* cubic InWTi<sub>2</sub> (210) surface [Fm-3m, cubic]: r2SCAN surface energy σ 2.22 J/m^2